With DFT-PBEsol, we obtain for rhombohedral Zr3Si3N8 (space group R3, no. 146) (-4.5% biaxial strain in the (0001) plane) a hole mass (harmonic mean over directions) of 2.017 m_e, an energy relative to the unstrained cell of 56.09 meV/atom and a mean in-plane stress, positive in tension of -18.09 GPa.
Calculations on tetragonal BaCaSn2O6 (space group P4/mmm, no. 123) with DFT-PBEsol (remark: doubtful) yield a hole mass (harmonic mean over directions) of 1.030 m_e.